DFT results

SrCuMnGe2 (I-4m2) / TM / calculated band gap: 0.00 eV
Cd2Hg2SeTe3 (Ima2) / Stillinger-Weber (force field) / transverse speed of sound in a polycrystal: 1.614 km/s / elastic Debye temperature: 168.9 K
SnTi3Se3Te5 (P3m1), at the lattice parameters of Ti3VSe3Te5 / LDA / calculated band gap: 0.00 eV
NiCuAl4 (P3m1) / MS-B86bl / volume: 14.1 Å³/atom
CdCu2SiTe4 (C2) / B3PW91 / calculated band gap: 1.73 eV
CsCl-type CdAg, +0.75% biaxial strain parallel to (001) / SCAN / density of states within about 0.2 eV of the Fermi level: 0.247 states/eV per atom / mean Fermi velocity: 15.71 10⁵ m/s / energy relative to the unstrained cell: 0.583 meV/atom / mean in-plane stress, positive in tension: 0.596 GPa
Cd2SnZnO4 (Imm2) / HSE06 / calculated band gap: 0.85 eV
SnAl2ZnN4 (Pm), +1% biaxial strain parallel to (001) / HSE06@PBE / calculated smallest direct gap: 2.142 eV